First-principles data

[r2SCAN+U] triclinic cobalt metavanadate: lowest optical vibration = 103 cm⁻¹
[r2SCAN+U] triclinic Gd2Mo4O15 (P-1): lowest optical vibration = 58 cm⁻¹
[r2SCAN+U+rVV10] triclinic Li7W5O16 (P1): lowest optical vibration = 45 cm⁻¹
[r2SCAN+U] monoclinic Ca2V3O8 (C2/m): lowest optical vibration = 153 cm⁻¹
[r2SCAN+U] monoclinic HfVO4 (P2/c): lowest optical vibration = 115 cm⁻¹
[r2SCAN+U] Li5Fe5Cr2O12 (C2): lowest optical vibration = -223 cm⁻¹
[r2SCAN+U] orthorhombic Ba2MnTiO5 (Ima2): lowest optical vibration = 86 cm⁻¹
[r2SCAN+U] trigonal Mg2VO3 (P-3m1): lowest optical vibration = 212 cm⁻¹
[r2SCAN+U] trigonal TlFeMo2O8 (P-3): lowest optical vibration = 35 cm⁻¹
[r2SCAN+rVV10] orthorhombic Ba2CoO3 (Immm): lowest optical vibration = 91 cm⁻¹
[r2SCAN+rVV10] NaBiTe2 (I41/amd): lowest optical vibration = -73 cm⁻¹, highest vibration at Γ, with the longitudinal shift = 173 cm⁻¹
[r2SCAN+rVV10] cubic NaInSe2 (Fd-3m): lowest optical vibration = 52 cm⁻¹, highest vibration at Γ, with the longitudinal shift = 221 cm⁻¹
[r2SCAN+U] α-MnMoO4 (C2/m): lowest optical vibration = 20 cm⁻¹
[r2SCAN] hexagonal Sr5Nb3O13 (P63/m): lowest optical vibration = -23 cm⁻¹
[r2SCAN+U] triclinic BiMnVO5 (P-1): lowest optical vibration = 61 cm⁻¹
[r2SCAN+U] double perovskite Ba2NiMoO6 (Fm-3m): lowest optical vibration = 123 cm⁻¹
[r2SCAN+U+rVV10] brownmillerite-type Sr2Fe2O5 (Ima2): lowest optical vibration = 111 cm⁻¹
[r2SCAN] orthorhombic Gd2ZrO5 (Cmcm): lowest optical vibration = 82 cm⁻¹
[r2SCAN+U] cubic CaCu3Sn4O12 (Im-3): lowest optical vibration = 88 cm⁻¹
[r2SCAN] tetragonal Ca3Fe2Zr2SiO12 (I41/acd): lowest optical vibration = 77 cm⁻¹
[r2SCAN+U] corundum-type V2O3 (R-3c): lowest optical vibration = 223 cm⁻¹
[r2SCAN+U+rVV10] Y3WO7 (Cmcm): lowest optical vibration = 39 cm⁻¹
[r2SCAN] orthorhombic Gd2GaSbO7 (Imma): lowest optical vibration = 21 cm⁻¹